time-dependent LDA predicts that WRu2B5 in P-6m2 has a main EELS peak energy (TDDFT) of 27.0 eV. time-dependent LDA predicts that KSbCl₆ in R3̄m has a main EELS peak energy (TDDFT) of 21.2 eV. time-dependent LDA gives Cs₂LiSbCl₆ in Fm3̄m a main EELS peak energy (TDDFT) of 20.8 eV. time-dependent LDA predicts that BeB₂C₂ in Pmm2 has a main EELS peak energy (TDDFT) of 24.5 eV. time-dependent r²SCAN gives W₂Re₅SiB₂ in P4/mbm a main EELS peak energy (TDDFT) of 27.3 eV. time-dependent r²SCAN predicts that SrAl₄S₇ in P6₃ has a main EELS peak energy (TDDFT) of 17.8 eV. time-dependent LDA predicts that RbAlCl₄ in I4₁/a has a main EELS peak energy (TDDFT) of 21.6 eV. time-dependent LDA gives wurtzite magnesium monosulfide a main EELS peak energy (TDDFT) of 16.0 eV. time-dependent r²SCAN predicts that RhB in P63/mmc has a main EELS peak energy (TDDFT) of 28.7 eV. time-dependent r²SCAN predicts that ZrTiCH in P3m1 has a main EELS peak energy (TDDFT) of 20.0 eV. time-dependent LDA predicts that K₂BeSiS₄ in C2 has a main EELS peak energy (TDDFT) of 17.4 eV. time-dependent LDA predicts that delta-molybdenum monocarbide has a main EELS peak energy (TDDFT) of 27.1 eV.